| crystal | space group | system | method | remark | surface energy γ [J m⁻²] |
|---|---|---|---|---|---|
| NbAc3O7 | Cmm2, #35 | (010) slab | r²SCAN | - | 1.13 |
| GaCd2Mg4Li | I4/mcm, #140 | (211) slab | r²SCAN | - | 0.70 |
| Sn5CrZn5N12 | Pc, #7 | (031) slab, spin polarisation off | r²SCAN | may be polar | 1.37 |
| InRhZr | P-62m, #189 | (11-21) slab | r²SCAN | - | 1.46 |